Computed values

Within RPBE//r²SCAN+rVV10, an inhibitor layer of (dimethylamino)trimethylsilane (bound by SiMe3(NMe2) → SiC5H14N* + ½ H2) on bare Cu(100) surface (1.01 nm² surface unit cell) (remark: r2SCAN+rVV10 missed its lab check on layers' densities and losses; the full layer is unfavourable at 200 °C and 100 Pa) is found to have a coverage-dependent reaction energy per added molecule (1 to 2 molecules per nm²) of 1.94 eV.
An inhibitor layer of FC6H4NH2 (bound by FC6H4NH2 → C6H5NF* + H*, opening a bond of the surface) on SiOCH, modeled as methylated amorphous SiO2 with 2.8 Si-CH3 and 1.4 OH per nm² (1.45 nm² surface unit cell) was studied in HSE06-D3(BJ)//r²SCAN+rVV10 (remark: r2SCAN+rVV10 missed its lab check on layers' densities and losses; one patch of a glass that a learned potential made; the slab may have a lower form; this layer may not form), where its coverage-dependent reaction energy per added molecule (0 to 0.7 molecules per nm²) equals -1.02 eV, its coverage-dependent reaction energy per added molecule (0.7 to 1.4 molecules per nm²) equals -0.94 eV, its coverage-dependent reaction energy per added molecule (1.4 to 2.1 molecules per nm²) equals -0.27 eV, its coverage-dependent reaction energy per added molecule (2.1 to 2.8 molecules per nm²) equals -0.33 eV, its coverage-dependent reaction energy per added molecule (2.8 to 3.4 molecules per nm²) equals -0.34 eV and its coverage-dependent reaction energy per added molecule (3.4 to 4.1 molecules per nm²) equals -0.04 eV.